formula	system	theory	remark	Ta Bader charge (ground state) [e]	final-state partial charge on Ta from Bader analysis, including the charge of the core hole [e]
bare (110)-oriented tantalum surface	surface Ta atom (bonded to 10 Ta, and to 2 C of the adsorbate; 0.1 Å above the adsorbate-free surface's top heavy atom) beside intact adsorbed HfCp(NMe2)3, surface coverage 0.81 nm⁻²	r²SCAN on r²SCAN+rVV10 geometries	partly dissociated, with a bond stretched by over 18%	0.18	-0.52